DFT results

With SevenNet-0 (machine-learned potential), we obtain for rhombohedral BeHg3Te3S (No. 160) a heat of formation of -0.2 eV atom⁻¹. Calculations on cubic ordered LaSe0.25S0.75 (No. 221) with DFT (PBEsol) yield a heat of formation of -2.2 eV atom⁻¹. With hybrid DFT (HSE06), we obtain for monoclinic La5PbSiO12 (No. 5) a heat of formation of -2.8 eV atom⁻¹. With r2SCAN+SOC, we obtain for orthorhombic Ag7Cu3 (No. 38) (remark: doubtful: it includes the strain energy of another functional's geometry) a heat of formation of 0.1 eV atom⁻¹. Calculations on Ti2V3Si4 (P21/c) with DFT (r2SCAN) yield a heat of formation of -0.8 eV atom⁻¹. Calculations on monoclinic NbCo2Te3 (No. 11) with hybrid DFT (HSE06) (remark: doubtful: it includes the strain energy of another functional's geometry) yield a heat of formation of -0.4 eV atom⁻¹. Calculations on tetragonal Ga2SiS (No. 122) with BEEF-vdW (remark: doubtful: it includes the strain energy of another functional's geometry) yield a heat of formation of -0.3 eV atom⁻¹. With r2SCAN+rVV10, we obtain for hexagonal Ca2Au3Bi (No. 191) a heat of formation of -0.7 eV atom⁻¹. With r2SCAN+D3(BJ)-ATM+SOC, we obtain for monoclinic HfTaSnSe6 (No. 8) (remark: doubtful: it includes the strain energy of another functional's geometry) a heat of formation of -0.9 eV atom⁻¹. With DFT (r2SCAN), we obtain for monoclinic ordered RbKAgAs0.75P0.25 (No. 8) a heat of formation of -0.5 eV atom⁻¹. With hybrid DFT (HSE06), we obtain for trigonal Bi3SbSi6S18 (No. 143) a heat of formation of -0.5 eV atom⁻¹. Calculations on monoclinic ordered Nb2Se1.5S1.5 (No. 6) with DFT (PBEsol) yield a heat of formation of -1.1 eV atom⁻¹. Calculations on monoclinic ordered Y2Si1.5Ge1.5 (No. 8) with mBEEF (remark: doubtful: it includes the strain energy of another functional's geometry) yield a heat of formation of -0.7 eV atom⁻¹. Calculations on monoclinic MgPb3S3Se (No. 8) with DFT (PBEsol) yield a heat of formation of -0.7 eV atom⁻¹. Calculations on orthorhombic Au3In4Sb2 (No. 71) with r2SCAN+SOC (remark: doubtful: it includes the strain energy of another functional's geometry) yield a heat of formation of -0.2 eV atom⁻¹. With DFT (PBEsol), we obtain for monoclinic BaTa2O6 (No. 12) a heat of formation of -3.0 eV atom⁻¹. Calculations on monoclinic ordered SnS1.5Se0.5 (No. 8) with r2SCAN+D3(BJ) yield a heat of formation of -0.5 eV atom⁻¹. Calculations on orthorhombic Pt3Ir2Co (No. 65) with DFT (r2SCAN) yield a heat of formation of 0.0 eV atom⁻¹. Calculations on TaRh2Al (P4/mmm) with DFT (PBEsol) yield a heat of formation of -0.8 eV atom⁻¹. Calculations on YAlN2 (Pna21) with DFT-LDA (remark: doubtful: it includes the strain energy of another functional's geometry) yield a heat of formation of -1.7 eV atom⁻¹. With hybrid DFT (HSE06), we obtain for monoclinic Ru3Co2Al5 (No. 10) (remark: doubtful: it includes the strain energy of another functional's geometry) a heat of formation of -0.7 eV atom⁻¹. Calculations on rhombohedral Rb2InBiI6 (No. 146) with hybrid DFT (HSE06) yield a heat of formation of -1.0 eV atom⁻¹. With r2SCAN+D3(BJ), we obtain for NiTa2Se6 (C2/m) a heat of formation of -0.8 eV atom⁻¹. Calculations on NiSi (C2/m) with OFR2 (remark: doubtful: it includes the strain energy of another functional's geometry) yield a heat of formation of -0.4 eV atom⁻¹. In the lab, NiSi (Pnma) shows a formation enthalpy of -89.6 kJ/mol, or -0.464 eV/atom (298 K).